DFT results

Sc₆ZnSb₂ [P6̄2m], Zn_Sb⁰ center, 27-site supercell, all Δμ = 0 relative to the elemental phases by MS-B86bl (remark: doubtful: it includes the strain energy of another functional's geometry) → formation enthalpy 2.11 eV
Zr₄GaSi [I422], V_Zr⁰ center, 24-site supercell, all Δμ = 0 relative to the elemental phases by HSE06 (remark: doubtful: it includes the strain energy of another functional's geometry) → formation enthalpy 4.29 eV
La₃Rh₂PtSn₃ [P31m], V_Sn⁰ center, 27-site supercell, all Δμ = 0 relative to the elemental phases by BEEF-vdW (remark: doubtful: it includes the strain energy of another functional's geometry) → formation enthalpy 2.04 eV
TiMo3S2Se6 [P3m1], neutral S vacancy (site 2 of 2), 48-atom cell, from the pure elements by r2SCAN (remark: doubtful: it includes the strain energy of another functional's geometry) → formation enthalpy 3.44 eV